When tetragonal vanadium nitride [I4/mmm] is calculated with r²SCAN, the highest magnetic moment on any atom is 1.05 μB, the net magnetization is 0.00 T, the magnitude of the spin polarization at the Fermi level is 0.00 % and the E(lowest non-FM order) − E(FM) is -94 meV per magnetic atom.

When hexagonal nickel oxide [P6₃/mmc] is calculated with r2SCAN+U+rVV10, the highest magnetic moment on any atom is 1.64 μB, the net magnetization is 0.00 T and the E(lowest non-FM order) − E(FM) is -88.9 meV per magnetic atom. Measurements on NiO (rock salt, Fm-3m) find an ordered moment of 2 μB (for Ni).

We ran r²SCAN on orthorhombic Co₃ZnGa₃ [Pmc2₁] and found that its highest magnetic moment on any atom is 0.95 μB, its net magnetization is 0.00 T, its magnitude of the spin polarization at the Fermi level is 0.00 % and its E(lowest non-FM order) − E(FM) is -23 meV per magnetic atom.

When HfV4O6 [P-31m] is calculated with r2SCAN+U, the highest magnetic moment on any atom is 2.18 μB, the net magnetization is 0.00 T and the E(lowest non-FM order) − E(FM) is -477 meV per magnetic atom.

When hexagonal ScZrVFe₃ [P6₃mc] is calculated with r²SCAN, the highest magnetic moment on any atom is 2.40 μB, the net magnetization is 0.41 T and the magnitude of the spin polarization at the Fermi level is 10 %.

When hexagonal TiC₆ [P6/mmm] is calculated with r²SCAN, the highest magnetic moment on any atom is 1.01 μB, the net magnetization is 0.00 T, the magnitude of the spin polarization at the Fermi level is 0.00 % and the E(lowest non-FM order) − E(FM) is -36 meV per magnetic atom.

When monoclinic ZnSc₂CrO₆ [C2/c] is calculated with r2SCAN+U (remark: the magnetic order is undecided), the highest magnetic moment on any atom is 1.72 μB, the net magnetization is 0.20 T and the E(lowest non-FM order) − E(FM) is 1 meV per magnetic atom.

When Y2Ge [Pnma] is calculated with r²SCAN, the highest magnetic moment on any atom is 0.41 μB, the net magnetization is 0.28 T, the magnitude of the spin polarization at the Fermi level is 8 % and the E(lowest non-FM order) − E(FM) is 20 meV per magnetic atom.